First-principles data

According to transition-state theory on r2SCAN+rVV10, the reaction GeCl4(g) + H* → GeCl3* + HCl(g) (exchange with a surface group; the two bonds swap partners) at a surface Si atom on H-covered Si(001)-2×1 (2.36 nm² cell) (remark: not checked against measurements) has a log10 of the rate of crossing the barrier in s⁻¹ (from the gas at 1 Torr, per free site, 400 °C) of -7.4, a log10 of the rate of crossing the barrier in s⁻¹ (from the gas at 1 Torr, per free site, 600 °C) of -5.0, a log10 of the rate of crossing the barrier in s⁻¹ (from the gas at 1 Torr, per free site, 800 °C) of -3.5, a log10 of the rate of crossing the barrier in s⁻¹ (from the gas at 1 Torr, per free site, 1000 °C) of -2.4, a log10 of the rate constant of crossing the barrier in s⁻¹ (from the adsorbed state, 400 °C) of 1.5 and a log10 of the rate constant of crossing the barrier in s⁻¹ (from the adsorbed state, 600 °C) of 4.3.